Simulation summary

wurtzite GaN with 20.8% Sc on the cation sublattice, no applied stress, one SQS realization with cell contents Ga38Sc10N48
functional: r2SCAN+rVV10
unit-cell parameter a: 3.250 angstrom
c-axis lattice constant: 5.198 angstrom

substrate-free Hf0.5Zr0.5O2 film with a thickness of 3 cation layers, cut parallel to the (111) plane of the polar Pca21 crystal, Ps along c, interleaved Hf and Zr atomic layers, H⁺(ads) on the negative surface and OH⁻(ads) on the positive, 1 each per 45 Å² cell
functional: HSE06 on r2SCAN+rVV10 geometries
remark: not checked against measurements; sensitive to the arrangement of H
vacuum level step across the film (positive-polarization side minus negative-polarization side): 0.46 eV
change in ionization potential relative to the bare film (from the bulk VBM, averaged over both surfaces): -0.62 eV

the gas-phase reaction Mo(NEtMe)4 → MoH(NEtMe)3 + MeN=CHMe
functional: transition-state theory on r2SCAN-D4//PBE0-D3(BJ)
remark: not checked against measurements; the saddle lies below the separated products; a ground state's spin is unsure; the products need a change of spin
log10 of the high-pressure-limit rate constant in s⁻¹ at 200 °C: 3.8
log10 of the high-pressure-limit rate constant in s⁻¹ at 300 °C: 5.5
log10 of the high-pressure-limit rate constant in s⁻¹ at 400 °C: 6.6

V_O with added H near the a-Al2O3/a-InGa3Zn2O8 interface, a-InGa3Zn2O8 side of interface 1, d = 2.6 Å
functional: HISS
remark: one site in one model; shallow levels aren't counted; the passivant doesn't stay bonded at the defect; includes a wider rearrangement of the stack
stable charge state q at EF = EV (amorphous InGa3Zn2O8): 3 e
equilibrium charge state at EF = EC in a-InGa3Zn2O8: 1 e